Task: estimate the DFT (LDA) result for perovskite BaTiO3 with 2 Nd substituting for Ba and 1 Ba vacancy per 8 formula units (lowest arrangement found, stress-free, space group P4mm, pseudocubic axes a ≤ b ≤ c) (remark: not checked against measurements; includes local shifts around the defects).
Answer: average a-axis polar displacement of titanium atoms 0.000 Å, mean Ti polar displacement along the b axis 0.000 Å and mean polar off-centring of titanium along the c axis 0.098 Å

Q: What does DFT-PBEsol give for Ir solute substituting for Pt at the 60° dislocation with Burgers vector 1/2⟨110⟩ in cubic Pt (Fm-3m, No. 225) (Burgers vector 1/2⟨110⟩, line along ⟨110⟩, glide plane (111), one defect per 8.3 Å of line)?
A: The shortest interatomic distance to Ir in the bulk crystal is 2.75 Å and the net charge on the iridium atom from Löwdin population analysis, in the bulk is 0.16 e.

Task: estimate the rev-vdW-DF2//r2SCAN+rVV10 result for the removal of one surface atom as Ag(g) on O-adsorbed Ag(111) (θ = 3.5 O/nm², initially adsorbate-free surface) (0.86 nm² cell) (remark: not checked against measurements; an upper bound).
Answer: removal energy at the easiest site found, with any ligands taken from the surface 3.25 eV

Q: What does ωB97M-V/SMD//B3LYP-D4 give for the aqueous cleavage of the Si-Si bond of Si(OH)3-SiH2F (a cluster model of silicon) by OH⁻ (3 further explicit waters, etchant at 1 mol/L, associative path) (remark: this method missed its lab check)?
A: The electronic energy ΔE of the product complex referenced to the free reactants is -208.7 kJ/mol.